DFT results

Within transition-state theory on optB88-vdW//r2SCAN+rVV10, H2 adsorbed on methyl-terminated amorphous SiO2 (model SiOCH, 2.8 Si-CH3 nm⁻² and 1.4 OH nm⁻²) with MoOCl4 chemisorbed via O-H* + MoOCl4 → O-MoOCl3* + HCl (1.45 nm² supercell) (remark: not checked against measurements; one patch of a glass that a learned potential made; the reference surface relaxed to a lower form; the slab may have a lower form) is found to have an Arrhenius desorption activation energy of the intact molecule at 250 °C of 0.02 eV, a lg(k_des/s⁻¹), molecular desorption, T = 150 °C of 12.1, a lg(k_des/s⁻¹), molecular desorption, T = 250 °C of 12.2, a lg(k_des/s⁻¹), molecular desorption, T = 350 °C of 12.2 and a lg(k_des/s⁻¹), molecular desorption, T = 450 °C of 12.2.
C6H6 adsorbed on non-crystalline Si3N4 with 4.3 surface NH2 and 4.3 surface NH per square nanometer (1.16 nm² supercell) was studied in transition-state theory on rev-vdW-DF2//r2SCAN+rVV10 (remark: not checked against measurements; one patch of a glass that a learned potential made; the slab has a lower form), where its Arrhenius desorption activation energy of the intact molecule at 250 °C equals 0.35 eV, its lg(k_des/s⁻¹), molecular desorption, T = 150 °C equals 10.8, its lg(k_des/s⁻¹), molecular desorption, T = 250 °C equals 11.6, its lg(k_des/s⁻¹), molecular desorption, T = 350 °C equals 12.2 and its lg(k_des/s⁻¹), molecular desorption, T = 450 °C equals 12.5.